First-principles data

Compound, Symmetry, System, Theory, Remark, Result
MgZnO2, P3m1, "+2% biaxial strain in the (0001) plane, other dimensions held", PBEsol+D3, -, E_strained − E_unstrained 9.619 meV atom⁻¹; mean in-plane stress σ_∥ (positive = tensile) 5.963 GPa
demicheleite-(Br) (BiSBr), -, -4.5% biaxial strain in the (100) plane, revPBE+D3(BJ), -, E_strained − E_unstrained 28.80 meV atom⁻¹; mean in-plane stress σ_∥ (positive = tensile) -4.316 GPa
GeSi₂, No. 8, +1.6% uniaxial strain along [010], PET-OMat-S (machine-learned potential), -, "E_strained − E_unstrained 2.148 meV atom⁻¹; σ (uniaxial, tension positive) 1.843 GPa"
Si₅C₃Ge₂, No. 119, "+3.6% uniaxial strain along [001], other dimensions held", PBE, doubtful, E_strained − E_unstrained 12.94 meV atom⁻¹
Na₃SbS₄, No. 217, "+2% uniaxial strain along [111], other dimensions held", PBEsol, -, "E_strained − E_unstrained 0.311 meV atom⁻¹; σ (uniaxial, tension positive) 0.477 GPa"
Ni₂FeCo, No. 99, -1% uniaxial strain along [001], MACE-MPA-0 (machine-learned potential), -, "E_strained − E_unstrained 0.547 meV atom⁻¹; σ (uniaxial, tension positive) -1.515 GPa"
LiCl, P63mc, -0.8% uniaxial strain along [0001], RPBE, -, "E_strained − E_unstrained 0.102 meV atom⁻¹; σ (uniaxial, tension positive) -0.180 GPa"
ZrHfSr₂O₆, No. 127, "+2.4% biaxial strain in the (001) plane, other dimensions held", PET-OMAD-S (machine-learned potential), -, E_strained − E_unstrained 15.44 meV atom⁻¹; mean in-plane stress σ_∥ (positive = tensile) 7.227 GPa